## tetragonal CoNi₄Al₅ in P4/mmm, No. 123, ε_[100] = -1%, uniaxial
PBEsol results
density of states within about 0.2 eV of the Fermi energy: 0.463 states/eV per atom
strain energy per atom: 0.515 meV atom⁻¹
uniaxial tensile stress (negative in compression): -1.629 GPa

## LaIr5 in P6/mmm
PBEsol results
density of states within about 0.2 eV of the Fermi energy: 1.260 states/eV per atom

## tetragonal HfVO₄ in P4/mmm, No. 123, constrained to the HfZrO₄ lattice
PBE results
density of states within about 0.2 eV of the Fermi energy: 0.372 states/eV per atom
DOS spin polarization near EF: 99.77 %
maximum local spin moment: 1.300 μB

## hcp copper, +3% (11-20) biaxial strain
LDA results
density of states within about 0.2 eV of the Fermi energy: 0.312 states/eV per atom
mean magnitude of the group velocity on the Fermi surface: 10.08 10⁵ m/s
strain energy per atom: 17.60 meV atom⁻¹
average of the two in-plane principal stresses (tension taken as positive): 8.447 GPa

## trigonal TaSnS₃Se in P3m1, No. 156, constrained to the VSnS₃Se lattice
LDA results
density of states within about 0.2 eV of the Fermi energy: 0.353 states/eV per atom

## tetragonal TaHfC₂ in P4/mmm, No. 123
r2SCAN results
density of states within about 0.2 eV of the Fermi energy: 0.251 states/eV per atom
mean magnitude of the group velocity on the Fermi surface: 8.507 10⁵ m/s

## rhombohedral ZrMoCN in R3m, No. 160
PBE results
density of states within about 0.2 eV of the Fermi energy: 0.385 states/eV per atom
mean magnitude of the group velocity on the Fermi surface: 4.813 10⁵ m/s

## NaCl-type iron mononitride, constrained to the VN lattice
r2SCAN results
density of states within about 0.2 eV of the Fermi energy: 0.688 states/eV per atom
mean magnitude of the group velocity on the Fermi surface: 5.140 10⁵ m/s
DOS spin polarization near EF: -31.21 %
maximum local spin moment: 3.223 μB

## tetragonal NbTeF₂ in P4/mmm, No. 123
PBEsol results
density of states within about 0.2 eV of the Fermi energy: 0.558 states/eV per atom
mean magnitude of the group velocity on the Fermi surface: 4.669 10⁵ m/s
Hill-averaged shear modulus GH: 36.82 GPa
VRH-averaged elastic modulus E: 97.50 GPa
C11: 227.8 GPa
C12: 20.46 GPa

## hexagonal RuTiCN in P6₃mc, No. 186, at 4 GPa
WC results
density of states within about 0.2 eV of the Fermi energy: 0.445 states/eV per atom

## CuAl2 in I4/mmm, on the lattice of RuAl2
WC results
density of states within about 0.2 eV of the Fermi energy: 0.394 states/eV per atom
mean magnitude of the group velocity on the Fermi surface: 10.40 10⁵ m/s

## rhombohedral In₄GaAsSb₄ in R-3m, No. 166, at 2 GPa
r2SCAN results
remark: doubtful
density of states within about 0.2 eV of the Fermi energy: 0.565 states/eV per atom